Calculated properties

compound; space group; system; theory; cell volume per atom [Å³/atom]
Mg3Hg3Se5S; Cm; (001) in-plane biaxial strain of +0.5%; PET-OMat-S (machine-learned potential); 28